the reaction CH3CH2I* → C2H5* + I* on Co(0001) by harmonic transition-state theory on RPBE//rev-vdW-DF2 (remark: the barrier may be too low, as DFT didn't follow the whole path) → log₁₀ of the forward rate constant k_f (s⁻¹) at 200 °C 11.1, log₁₀ of the forward rate constant k_f (s⁻¹) at 300 °C 11.5, log₁₀ of the forward rate constant k_f (s⁻¹) at 400 °C 11.8, log10(k_rev/s⁻¹) at 300 °C, per site at unit coverages 4.0, log10 of the reactive uptake coefficient per gas-surface collision at T = 300 °C -3.8